First-principles data

RPBE//r2SCAN+rVV10 gives the reaction Ru(tmm)(CO)3 → Ru(CO)3* + tmm* (Ru(tmm)(CO)3 = tricarbonyl(trimethylenemethane)ruthenium) on disordered RuO2 layer on Ru(0001), with 3.8 OH per nm² (a model of ruthenium's native oxide) (1.57 nm² cell) (remark: r2SCAN+rVV10 missed its lab check on barriers; includes a change of the surface's moments; its electronic state is in doubt; one patch of a glass that a learned potential made; the adsorbed molecule has a nearly broken bond) an activation barrier from the adsorbed state of 1.38 eV.
transition-state theory on optB88-vdW//r2SCAN+rVV10 predicts that HfCl4 adsorbed on a full inhibitor layer of butylphosphonic acid (bound by BuPO3H2 + OH* → PC4H10O3* + H2O; 5.6 per nm²) on native copper oxide modeled as Cu2O(100) with 5.6 bridging OH nm⁻² (1.43 nm² cell) (remark: not checked against measurements; with estimated vibrations) has a log10 of the rate constant for non-dissociative desorption in s⁻¹ at 150 °C of 12.8.
DFT (r2SCAN) gives interstitial H near the interface of HfO2/SiO2 on Si0.5Ge0.5(001) strained to Si (6.7 Å into the Si0.5Ge0.5 from interface 1, the upper (001) face of Si0.5Ge0.5 against SiO2, bonded to 1 Ge + 1 Si at charge +1, bonded to 1 Si at charge -1) (remark: one site in one model; one charge is only metastable; the same calculation in HSE06 missed its lab check) an energy of the 0/-1 transition level relative to the valence-band edge of Si0.5Ge0.5 of -0.13 eV.
HSE06 ΔSCF on r2SCAN geometries predicts that Sn_Zn–In_Zn in wurtzite zinc(II) oxide [#186] (charge +1, atom: In with 4 O at 2.07 to 2.12 Å, part of the defect) (remark: such values missed their lab check, which had only other elements) has a ΔEB(In 3d) relative to In_Zn (q = +1) of -0.55 eV.
optB88-vdW//rev-vdW-DF2 gives the surface reaction cyclo[CH2CH2CH2CHCH](ads) → cyclo[CH2CH2CHCHCH](ads) + H(ads) on MnP-type RhSi(011) (Si termination, b < a < c setting) (remark: not checked against measurements) a ΔrE for separately adsorbed species of 0.06 eV.
r2SCAN-D4//ωB97X-D3(BJ) gives the gas-phase electron-impact dissociative ionization Pb(OH)4 + e⁻ → OH⁺ + Pb(OH)3 + 2e⁻ (remark: not checked against measurements) a 0 K thermochemical limit for the reaction of 15.24 eV.
RPBE at r2SCAN's lattice gives Al on Si's site next to Ge on Si's site in α-quartz SiO2 [P3221] (charge -1, C1 symmetry, local vibrational mode: the only one, mostly of atoms other than the defect's Al, in a phonon gap) (remark: its lab check passed, but had no case like this) a harmonic vibrational frequency of 912 cm⁻¹.
HSE06 on r2SCAN geometries predicts that a Ga atom (neighbours O at 1.80, 1.82 and 1.83 Å; H at 1.74 Å; nearest metal Ga at 3.05 Å; 1.74 Å from the defect) at an O vacancy holding one H (charge 0; as H on metal; the missing O was bonded to 3 Ga; nearest metals Ga at 1.9 Å, Ga at 1.9 Å, Ga at 2.0 Å, Ga at 3.3 Å and Ga at 3.3 Å) in amorphous InGaZnO_x (In/Ga/Zn molar ratio 1/3/2) (remark: not checked against measurements; a learned potential made the glass; it may ionize in a larger cell; this method's Ga and In couplings were 30 to 70% too small in two measured radicals; the isotropic part lacks core polarization; this form is never the stable one in HSE06) has an A_iso(⁶⁹Ga) of 176 MHz, a ⁶⁹Ga principal hyperfine coupling (smallest in magnitude) of 164 MHz, a principal ⁶⁹Ga hyperfine coupling constant of intermediate magnitude of 166 MHz and a largest-magnitude principal component of the gallium-69 hyperfine interaction of 197 MHz.
r2SCAN + Boltzmann transport gives tetragonal YC2 [I4/mmm] (remark: this method missed its lab check) a phonon-limited electron mean free path at 295 K along the a axis, calculated as ρλ divided by the phonon-limited resistivity of 6.94 nm, a λc at 295 K, electron mean free path from (ρλ)_c/ρph,c of 8.34 nm, an a-axis electron mean free path at 295 K (current-weighted average) of 7.56 nm and a current-weighted electron MFP along c at 295 K of 8.35 nm.
harmonic transition-state theory on optB88-vdW//rev-vdW-DF2 predicts that conversion of the ring species cyclo[CH2CH2CH2CH2CH2CH2CHCH]* to cyclo[CH2CH2CH2CHCH2CH2CHCH]* with release of H* onto Al/Ir-terminated IrAl(110) (remark: the same calculation in rev-vdW-DF2 missed its lab check on barriers) has a log10(k1/s⁻¹), forward step, T = 200 °C of -0.6, a log10(k1/s⁻¹), forward step, T = 300 °C of 1.7, a log10(k1/s⁻¹), forward step, T = 400 °C of 3.3, a lg(k_rev/s⁻¹) at 300 °C, site-normalised, unit coverages of 5.1 and a log10 γ at 300 °C, γ = reaction probability per gas-surface collision of -3.3.
r2SCAN + T-matrix and Boltzmann transport gives Bi_C in 3C-silicon carbide (charge +1, no free-carrier scattering, 1e20 defects/cm³) (remark: this method missed its lab check on dopants that give free carriers; the defect's scattering is probably a little low) a defect contribution to the mean phonon scattering rate at 2 THz of 9.2 ns⁻¹, a defect contribution to the mean phonon scattering rate at 3 THz of 970 ns⁻¹, a defect contribution to the mean phonon scattering rate at 4 THz of 140 ns⁻¹, a defect contribution to the mean phonon scattering rate at 6 THz of 53 ns⁻¹, a defect contribution to the mean phonon scattering rate at 8 THz of 120 ns⁻¹ and a defect contribution to the mean phonon scattering rate at 12 THz of 120 ns⁻¹.
r2SCAN+rVV10 predicts that polar Pca2₁ HfO2 containing Al on 6.25% of cation sites together with compensating O-site vacancies on 1.56% of O sites ((001) film at -1% biaxial strain, one quasi-random Hf30Al2O63 cell) (remark: not checked against measurements) has a mean strain-clamped static permittivity, electronic plus ionic of 22.3, a through-thickness static dielectric constant at fixed strain of 25.9, an ε∞ (mean) of 4.64, a static dielectric constant along the long a axis at fixed strain of 18.9, a clamped static relative permittivity along b of 22.0 and an εcc(0) at fixed strain, c being the polar axis of 25.9.